First-principles data

| Formula | Symmetry | System | Theory | Remark | Result |
|---|---|---|---|---|---|
| Sr3Zn2Sn2 | Immm | - | r2SCAN meta-GGA | - | lattice constant a 4.600 Å; lattice constant b 4.880 Å; lattice constant c 19.32 Å; density 4.831 g/cm³; mean distance to the nearest neighbour 2.938 Å; shortest distance between two atoms 2.469 Å |
| trigonal Zr$_2$NiAu$_3$Al$_2$ | #156 | - | DFT (PBEsol) | - | density of states within about 0.4 eV of the Fermi level 0.483 states/eV per atom; shear modulus (Hill average) 62.20 GPa; Young's modulus (Hill average) 164.6 GPa; elastic constant C11 238.0 GPa; elastic constant C12 123.3 GPa; elastic constant C13 100.5 GPa |
| orthorhombic WAlO$_4$ | #65 | (100)-oriented surface, t$_{film}$ = 15.9 Å | optB86b-vdW | doubtful | work function 7.15 eV |
| monoclinic Zr$_2$TaSe$_5$Te | #8 | - | MACE-MPA-0 (machine-learned potential) | doubtful: it includes the strain energy of another functional's geometry | formation energy -1.07 eV/atom |
| WRh3 | I4/mmm | (100) surface, 5.7 Å film | MACE-MPA-0 (machine-learned potential) | - | surface energy 2.70 J/m2 |
| triclinic Rb$_4$CuSi$_2$O$_7$ | #2 | Rb$_{i}^{0}$ defect, 28 atoms per supercell | HSE06 hybrid DFT | - | calculated gap between filled and empty levels 2.556 eV; net spin moment of the cell 1 μB; largest spin moment on one atom 0.683 μB |
| AlVNb2O8 | Cm | - | r2SCAN meta-GGA | - | largest spin moment on one atom 1.771 μB; energy of mixing from AlNbO4 and VNbO4 in the C2/m structure 7.737 meV/atom |
| gamma2-Mn$_5$Al$_8$ | #160 | Fe$_{Mn}$ defect (next to 6 Al and 6 Mn), substituted fraction x = 1/10 | MACE-MPA-0 (machine-learned potential) | - | substitution energy 0.05 eV |
| tetragonal Pt$_4$Zn$_3$Ga | #139 | (100)-oriented surface, t$_{film}$ = 10.0 Å | DFT (PBEsol) | - | density of states within about 0.2 eV of the Fermi level 0.409 states/eV per atom |
| tetragonal Ta$_2$Mn | #139 | (001)-oriented surface, t$_{film}$ = 4.8 Å | HSE06 hybrid DFT | - | calculated band gap 0.00 eV |
| trigonal LaAgS$_2$O$_8$ | #164 | - | SevenNet-0 (machine-learned potential) | - | bulk modulus 50 GPa |
| rhombohedral Mg$_2$CdZnTe$_4$ | #160 | (11$\bar{2}$0)-oriented surface, t$_{film}$ = 4.5 Å | HSE06 hybrid DFT | - | calculated smallest direct gap 3.286 eV |
| orthorhombic GaAl$_2$PAs$_2$ | #71 | (001)-oriented surface, t$_{film}$ = 22.7 Å | v2-sregTM | - | work function 4.72 eV |
| tetragonal Sr$_2$ZnGa$_4$Ge$_3$ | #115 | Zn$_{i}^{0}$ defect, 40 atoms per supercell | r2SCAN meta-GGA | - | largest shift of a host atom 2.442 Å |
| tetragonal V$_3$W$_2$Al | #123 | (110)-oriented surface, t$_{film}$ = 8.8 Å | PET-OMat-S (machine-learned potential) | - | surface energy 2.53 J/m2 |
| post-perovskite CaIrO$_3$ | - | - | r2SCAN+rVV10 | - | density of states within about 0.4 eV of the Fermi level 0.508 states/eV per atom |